formula & symmetry & functional & result \\
\hline
Lu2Sc4Zn5Si & C2/m & DFT (r2SCAN) & mean interatomic distance between scandium and its 8 nearest neighbouring atoms 2.919 Å; mean interatomic distance between lutetium and its 8 nearest neighbouring atoms 2.913 Å \\
LaScPt2O8 & P-1 & DFT (r2SCAN) & mean interatomic distance between scandium and its 8 nearest neighbouring atoms 2.479 Å \\
YScTe4 & C2/c & DFT (r2SCAN) & mean interatomic distance between scandium and its 8 nearest neighbouring atoms 3.139 Å; mean interatomic distance between yttrium and its 8 nearest neighbouring atoms 3.180 Å \\
Zr5Sc3Fe2Co6 & C2 & DFT (r2SCAN) & mean interatomic distance between scandium and its 8 nearest neighbouring atoms 2.758 Å; mean interatomic distance between zirconium and its 8 nearest neighbouring atoms 2.747 Å \\